Calculated properties

Task: estimate the r2SCAN+rVV10 result for SiMe3(OH) adsorbed on hydroxylated anatase TiO2(001), with 4.7 terminal OH per nm² (molecularly adsorbed at 0.78 per nm²) (remark: not checked against measurements; the real surface's reconstruction is left out).
Answer: adsorption energy (negative if bound) -0.98 eV

Task: estimate the optB88-vdW//rev-vdW-DF2 result for Ir(acac)(CO)2 adsorbed on Si-terminated IrSi(011) (axes b < a < c) (acac: acetylacetonate) (remark: the same calculation in rev-vdW-DF2 missed its lab check).
Answer: adsorption energy (negative if bound) -2.64 eV and formation energy (against Ir(s), CH4(g), H2O(g) and H2(g)) 6.67 eV

Q: What does HSE06-D3//r2SCAN+rVV10 give for In(acac)3 adsorbed on α-cristobalite SiO2(101) with 4.9 single silanols per nm² (molecularly adsorbed at 0.61 per nm²) (remark: the same calculation in r2SCAN+rVV10 missed its lab check)?
A: The adsorption energy (negative if bound) is -1.55 eV.

Q: What does r2SCAN+rVV10 give for adsorbed N2 on unpassivated Si(100) with a p(2×2) buckled-dimer reconstruction (molecularly adsorbed at 0.85 per nm²) (remark: this method missed its lab check)?
A: The adsorption energy (negative if bound) is -0.22 eV.